DFT results

## SnGa₂Ni₂ [P3̄m1, No. 164], ε_biax = -4.5% in the (0001) plane, all other strains zero
PBEsol+DMFT results
calculated E_gap: 0.00 eV